DFT results

| formula | case | functional | remark | result |
|---|---|---|---|---|
| MeSH adsorbed on bare NiAl(110) | coverage 1.08 per nm², intact | RPBE | the same calculation in r2SCAN+rVV10 missed its lab check | adsorption energy (negative if bound) -0.12 eV |
| gas-phase dissociative electron attachment e⁻ + Ge(CH2tBu)Cl3 → Ge(CH2tBu)Cl2 + Cl⁻ | - | ωB97M-V//ωB97X-D3(BJ) | not checked against measurements | thermochemical threshold energy at 0 K 0.38 eV |
| otherwise Cl-passivated Si(001)-(2 × 1) surface | reaction SiHCl3(g) → SiCl3* + H* (dissociative adsorption) at the two atoms of one dimer (bare Si and bare Si), 2.36 nm² cell | transition-state theory on rev-vdW-DF2//r2SCAN+rVV10 | r2SCAN+rVV10 missed its lab check on barriers | log10 of the rate of crossing the barrier in s⁻¹ (from the gas at 1 Torr, per free site, 400 °C) 0.0; log10 of the rate of crossing the barrier in s⁻¹ (from the gas at 1 Torr, per free site, 600 °C) 0.3; log10 of the rate of crossing the barrier in s⁻¹ (from the gas at 1 Torr, per free site, 800 °C) 0.6; log10 of the rate of crossing the barrier in s⁻¹ (from the gas at 1 Torr, per free site, 1000 °C) 0.8; log10 of the rate constant of crossing the barrier in s⁻¹ (from the adsorbed state, 400 °C) 6.9; log10 of the rate constant of crossing the barrier in s⁻¹ (from the adsorbed state, 600 °C) 8.1 |
| gas-phase dissociation Mo(NCMe)⁻ → Mo⁻ + MeCN | NCMe: acetonitrile | ωB97M-V//ωB97X-D3(BJ) | not checked against measurements; a ground state's spin is unsure | dissociation energy at 0 K 0.58 eV |
| third activated complex of the reaction in which HF splits the silicon–germanium bond of SiH(GeH3)(OH)-GeH3 (a cluster mimicking SiGe) in aqueous solution | 3 further explicit waters, etchant at 1 mol/L, associative path; at this point: 2 H transfers | ωB97M-V/SMD//B3LYP-D4 | - | intrinsic atomic orbital charge on the central Si 1.30 e; intrinsic atomic orbital charge on the leaving Ge -0.14 e |
| gas-phase dissociative ionization e⁻ + AlMe(iPr) → AlMe⁺ + iPr + 2 e⁻ | - | ωB97M-V//ωB97X-D3(BJ) | not checked against measurements | thermochemical threshold energy at 0 K 9.03 eV |
| substrate-free HfO2 film with a thickness of 8 cation layers, cut parallel to the (001) plane of the polar Pca21 crystal | polar axis c, with 2 H2O taken up on each face and 1 × (H⁺ taken off on the positive face and H⁺ added on the negative face) per 26 Å² cell | r2SCAN+rVV10 | not checked against measurements | surface energy (mean of both faces, relative to the crystal and free H2O at 0 K) -0.18 J/m2; energy relative to the bulk monoclinic (P21/c) phase and free H2O at 0 K 8.2 meV per cation; energy of the crystal that it was cut from relative to the bulk monoclinic (P21/c) phase 44.8 meV per cation |
| isolated He⁰–F⁰ atom pair | lowest electronic state found, relative to the separate atoms | scalar-relativistic LDA | not checked against measurements | interaction energy (2 Å apart) -0.077 eV; interaction energy (2.2 Å apart) -0.058 eV |
| amorphous InGaZnO4 generated with a cooling rate of 3 K/ps | O atom (neighbours Zn at 1.92 Å (which has 4 O), Zn at 1.95 Å (5 O), In at 2.33 Å (5 O)), defect-free, quenched sample 2, 1 eV broadening, energy scale calibrated to ZnO's measured peak | LAK with a full core hole on r2SCAN geometries | not checked against measurements; a learned potential made the glass | peak cross-section of the O K-edge absorption (1st of 3 peaks) 0.96 Mb; peak cross-section of the O K-edge absorption (2nd of 3 peaks) 0.49 Mb; peak cross-section of the O K-edge absorption (3rd of 3 peaks) 0.53 Mb |
| amorphous MoO3 with 4.1 OH per nm² (a model of molybdenum's native oxide) | reaction [C4H9S]* + MoO2Cl2 → Cl* + [C4H9S]MoO2Cl at a full inhibitor layer of butanethiol (bound by BuSH + OH* → C4H9S* + H2O; 4.1 per nm²), less one molecule per cell,, 1.46 nm² cell | r2SCAN+rVV10 | not checked against measurements; its electronic state is in doubt; one patch of a glass that a learned potential made | reaction energy (from the separated reactants to the separated products) 0.02 eV |
| surface reaction SiH2Cl2* → SiH2Cl* + Cl* on the Si-terminated PtSi(011) surface (axes b < a < c) | - | optB88-vdW//rev-vdW-DF2 | the same calculation in rev-vdW-DF2 missed its lab check | activation barrier from the adsorbed reactant 0.52 eV; energy of the transition state relative to the gas-phase reactant 0.06 eV |
| cyclo[CH2CH2CHCHCH] adsorbate on the Al-terminated (110) surface of Al3Ti | - | rev-vdW-DF2 | - | net Bader charge on the adsorbate -0.81 e; work function change on adsorption (one adsorbate per 1.4 nm²) -0.27 eV; highest harmonic wavenumber of the adsorbate 3072 cm-1 |